| compound | space group | case | functional | calculated VBM–CBM gap [eV] |
|---|---|---|---|---|
| LiSr2AgP2 | Pmma | - | PBEsol | 0.33 |
| RuBaN3 | Pmc21, no. 26 | - | sX-LDA | 0.00 |
| Mo3NbHf2 | R-3m, no. 166 | -2% biaxial strain in the (0001) plane | r2SCAN+SOC | 0.00 |
| niobium gallium carbide MAX phase | P63/mmc, no. 194 | +1% uniaxial strain along [0001] | HISS+SOC | 0.00 |
| Ni2AsI | R3m, no. 160 | at 1 GPa | vdW-DF-cx | 0.00 |
| Na2YBiO4 | P2/m | - | LDA | 2.11 |
| AuCuSr4Sb2 | P4/mmm, no. 123 | on the lattice of Sr4CuAuBi2 | HSE06 | 0.44 |
| CuCs2BrCl6 | I4/mmm, no. 139 | - | LDA | 0.65 |
| Sr5Se4Te | I4/m | - | HSE06 | 2.93 |
| Na2Se5 | C2/m, no. 12 | +1.5% shear strain between [001] and [010] | r²SCAN | 0.60 |
| Pt2ZrS6 | C2/m, no. 12 | - | HSE06+D3 | 1.86 |
| CoSi | P213 | on the lattice of VSi | HSE06 | 0.00 |